Simulation summary

Calculations on ordered Cd0.375Zn0.625S0.5Se0.5 in P3m1 with GAM yield a calculated largest gap near EF of 0.805 eV and a calculated gap between the highest occupied and lowest unoccupied levels of 0.805 eV.
With r²SCAN+SOC, we obtain for PdZrGe in P2_1/m (remark: doubtful: it includes the strain energy of another functional's geometry) an E_form of -1.0 eV/atom.
With r²SCAN, we obtain for a neutral Pd vacancy (site 2 of 4) in Fe3Co2Pd4Ni3 in Pmm2 (48-atom cell, from the pure elements) a defect formation energy of 2.0 eV.
Calculations on the (100) surface of IrCoNi2Al4 in I4mm (4.0 Å film) with PET-OMat-S (machine-learned potential) yield an E_surf of 1.8 J/m^2.
With LDA, we obtain for substitutional Bi (Bi_P) in black phosphorus (P) (sublattice concentration 1/24) (remark: doubtful: it includes the strain energy of another functional's geometry) a substitutional energy of 0.7 eV.
With optB88-vdW, we obtain for an Ag dopant on a Ni site (Ag_Ni) in NiHf2AsP in P6_3/mmc (sublattice concentration 1/6) an electronic DOS in a window of about ±0.4 eV centered on the Fermi energy of 0.306 states/eV per atom.
Calculations on the (100) surface of BiMnO3 in Pnma (5.6 Å film) with r²SCAN yield an electron affinity χ of 4.7 eV.
Calculations on Co2PdAu6 in C2/m with MACE-MPA-0 (machine-learned potential) yield a θD from elastic constants of 189.7 K.
Calculations on a vanadium dopant on a Cr site (site 3 of 3) in Cr7Mo in R-3m (sublattice concentration 1/28) with LDA yield an electronic DOS in a window of about ±0.4 eV centered on the Fermi energy of 0.813 states/eV per atom.
Calculations on ordered Zr0.5Ti0.5O2 (100) in P-42_1m (film 9.4 angstroms in thickness) with HSE12 (remark: doubtful: it includes the strain energy of another functional's geometry) yield an E_surf of 1.0 J/m^2.
With HSEsol, we obtain for SnNi2Zr (10-10) in P6_3/mmc (film 7.3 angstroms in thickness) a calculated band gap of 0.0 eV. Measurements on bulk SnNi2Zr (Heusler, Fm-3m) find a band gap of 0 eV (a metal, no gap).
Calculations on the (100) surface of Be2SnSiP4 in I-4 (5.2 Å film) with HISS yield a calculated direct gap Eg,dir of 1.200 eV.
With HSEsol, we obtain for TaYN2O in Pmc2_1 (remark: doubtful) an electron effective mass of 1.00 m_0.
With r²SCAN+rVV10, we obtain for FeMn3C4 in Pmm2 a total magnetic moment per atom of 1.1 μB per atom.
Calculations on a Mn dopant on a vanadium site (Mn_V) in V2CsS2O in P4/mmm (sublattice concentration 1/8) with r²SCAN+rVV10 yield an electronic DOS in a window of about ±0.4 eV centered on the Fermi energy of 0.256 states/eV per atom, a DOS spin polarization near EF of -18.85 %, a total spin magnetic moment of the cell of 1.974 μB and a maximum site-projected spin moment of 4.033 μB.
With r²SCAN, we obtain for In2Ni (010) in Fddd (film 4.7 angstroms in thickness) an E_surf of 0.9 J/m^2.